Computed values

Task: estimate the r2SCAN+rVV10 result for AlCsTe2 (space group #119).
Answer: magnetization M 0.00 Bohr magnetons per atom

Task: estimate the DFT (r2SCAN) result for MnH3AsO6 (space group #173) (remark: the magnetic order is undecided).
Answer: maximum on-site magnetic moment 2.41 μB, saturation magnetisation μ_0M_s 0.00 T and energy gain of the FM state over the most stable alternative spin configuration 0.0 meV per magnetic atom

Task: estimate the r2SCAN+rVV10 result for Zn2Li3NaCl8 (space group #11) (remark: without LO-TO splitting).
Answer: top zone-centre optical mode 349 cm-1

Q: What does hybrid DFT (HSE06) give for Cs2SeF6 (space group Fm-3m)?
A: The calculated E_g is 5.73 eV.